Computed values

compound  symmetry  system  functional  remark  result
monoclinic LiTlZnSe2  C2/m, no. 12  (010) face, 6.2 Å thick film  GGA-PBEsol  -  ionization energy 5.01 eV
Sr3BeN2O  P4/mmm  (110) surface, 13.2 Å film  MACE-MPA-0 (machine-learned potential)  -  surface energy 0.54 J/m2
AlB2  P6/mmm  Pd substituting for Al, 1 in 24  GGA-PBEsol  -  density of states within about 0.4 eV of the Fermi level 0.133 states/eV per atom
tetragonal Ru2Rh2NiAl5  P4mm, no. 99  (110) face, 6.3 Å thick film  HSE  doubtful: it includes the strain energy of another functional's geometry  surface energy 2.28 J/m2
tetragonal MgHf2Ni2  P4/mbm, no. 127  (100) face, 7.2 Å thick film  r2SCAN+rVV10  -  density of states within about 0.2 eV of the Fermi level 0.754 states/eV per atom
monoclinic Mg4Ni2PdCu  C2/m, no. 12  -  EAM (force field)  doubtful: this method may have relaxed the cell to another structure than the given one  energy of mixing from Mg4Pd3Cu and Mg4Ni3Cu in the R-3m structure 0.333 meV/atom
sodalite-type C4A3  -  As atom occupying an O lattice site (3-fold site), sublattice concentration 1/26  r²SCAN  -  lattice constant a 8.846 Å; mean distance from the doped site to its 2 nearest neighbours 2.374 Å; change in volume per atom 1.728 %
NdIr2Ge2  P4/nmm  (100) surface, 4.2 Å film  GGA-PBEsol  -  mean distance to the nearest neighbour 2.528 Å; distance between the film's outermost nuclei 2.728 Å; shortest distance between two atoms 2.429 Å
trigonal Ir2Al3  P-3m1, no. 164  neutral Al monovacancy (6-fold site), 45-site supercell  r2SCAN+SOC  -  density of states within about 0.4 eV of the Fermi level 0.458 states/eV per atom
Ca4AlGa3As4O4  Cm  -  r²SCAN  -  computed band gap 2.03 eV
Zr2Pd4ZnAl  P-3m1  (10-10) surface, 7.4 Å film  HSE  doubtful: it includes the strain energy of another functional's geometry  surface energy 1.96 J/m2
rhombohedral CdHg2Zn2Se5  R3m, no. 160  (11-20) face, 8.4 Å thick film  r²SCAN  -  electron affinity 4.39 eV
cubic americium monophosphide  Fm-3m, no. 225  -  PBEsol+D4  -  computed band gap 0.00 eV
CoNi3Cu4  Cmm2  neutral Co vacancy, 32-atom cell  r²SCAN  -  density of states within about 0.4 eV of the Fermi level 0.813 states/eV per atom; spin polarisation near the Fermi level -56.75 %; net spin moment of the cell 11.71 μB; largest spin moment on one atom 2.037 μB
Ag3In  I4/mmm  (100) surface, 4.2 Å film  LDA  doubtful  density of states within about 0.2 eV of the Fermi level 0.304 states/eV per atom
orthorhombic SrGa2Al  Pnma, no. 62  (001) face, 11.4 Å thick film  HSE  doubtful: it includes the strain energy of another functional's geometry  surface energy 0.86 J/m2
trigonal Pb3Sn3S2Se4  P-3m1, no. 164  (10-10) face, 7.3 Å thick film  PET-OMAD-S (machine-learned potential)  -  surface energy 0.37 J/m2
rhombohedral LaPt4CuGa2  R-3m, no. 166  Zn atom occupying a Ga lattice site, doped with 25% zinc  r²SCAN  -  density of states within about 0.4 eV of the Fermi level 0.403 states/eV per atom
ScAsTe  P4/nmm  Si substituting for As, 1 in 8  optB86b-vdW  -  density of states within about 0.4 eV of the Fermi level 0.331 states/eV per atom
monoclinic Sr4Ni4Sn2Si3Ge3  Cm, no. 8  -  LDA  -  density of states within about 0.4 eV of the Fermi level 0.472 states/eV per atom
triclinic In5Ga3Se7S  P1, no. 1  Si atom occupying a Ga lattice site (site 2 of 3), sublattice concentration 1/6  MS-B86bl  -  computed widest gap near the Fermi level 0.487 eV; computed gap between filled and empty levels 0.000 eV
orthorhombic Hg3Mg2S4Se  Imm2, no. 44  -  r2SCAN-L  -  computed band gap 0.00 eV
In5AlAs3Sb3  Amm2  (110) surface, 8.2 Å film  HSE  -  computed band gap 0.00 eV
cubic Zr6RhSn  Pm-3, no. 200  Au atom occupying a Rh lattice site, sublattice concentration 1/4  HSE  -  density of states within about 0.4 eV of the Fermi level 0.825 states/eV per atom
rhombohedral Ta7Cr6  R-3m, no. 166  (10-11) face, 4.2 Å thick film  GGA-PBEsol  -  density of states within about 0.2 eV of the Fermi level 1.383 states/eV per atom
tetragonal Ba2SrGa  P4/mmm, no. 123  (110) face, 5.8 Å thick film  r²SCAN  -  mean distance to the nearest neighbour 3.536 Å; distance between the film's outermost nuclei 3.110 Å; shortest distance between two atoms 3.330 Å
Y2HfRh2  P4/mbm  -  MACE-MPA-0 (machine-learned potential)  -  elastic constant C44 44.14 GPa; Poisson's ratio (Hill average) 0.357; longitudinal speed of sound in a polycrystal 4.088 km/s; transverse speed of sound in a polycrystal 1.929 km/s; elastic Debye temperature 231.7 K
monoclinic Y3Cu2Ga7  C2/m, no. 12  neutral Ga monovacancy (7-fold site), 36-site supercell  HSE  -  density of states within about 0.4 eV of the Fermi level 0.320 states/eV per atom
CoIn2  Fddd  (010) surface, 9.4 Å film  WC  -  density of states within about 0.2 eV of the Fermi level 0.824 states/eV per atom; spin polarisation near the Fermi level -37.50 %; largest spin moment on one atom 0.905 μB
tetragonal KAgSe  P4/nmm, no. 129  -  PET-MAD-S 1.6 (machine-learned potential)  -  shear modulus (Hill average) 14.63 GPa; Young's modulus (Hill average) 37.65 GPa; elastic constant C11 54.42 GPa; elastic constant C12 11.52 GPa; elastic constant C13 21.67 GPa; elastic constant C33 45.89 GPa
monoclinic BaSr4Ca8  C2/m, no. 12  -  OFR2  -  density of states within about 0.4 eV of the Fermi level 1.231 states/eV per atom
Ti2GaC MAX phase  -  N atom occupying a C lattice site, sublattice concentration 1/8  GGA-PBEsol  -  density of states within about 0.4 eV of the Fermi level 0.370 states/eV per atom